Simulation summary

r²SCAN run on orthorhombic Mg2Cd3S5 in No. 44, -1% biaxial strain in the (100) plane finished: static ε_r = 7.7
r²SCAN run on rhombohedral Sc4In3N7 in No. 160 finished: static ε_r = 40.5
r²SCAN run on rhombohedral BiTlF6 in No. 148, +1.2% biaxial strain in the (10-10) plane finished: static ε_r = 10.8
PBEsol run on tetragonal Al2SiSe in No. 122 (remark: doubtful) finished: static ε_r = 13.4
PBEsol run on monoclinic La2HfZrN2O4 in No. 5 finished: static ε_r = 46.6
r2SCAN+D3(BJ)-ATM run on cubic Zn4SiGeO8 in No. 216 finished: static ε_r = 11.6
r²SCAN run on orthorhombic Cd2Zn2S3Se in No. 35, +3.6% uniaxial strain along [010] finished: static ε_r = 9.5
PBEsol run on cubic Li3TaTe4 in No. 215 finished: static ε_r = 5.2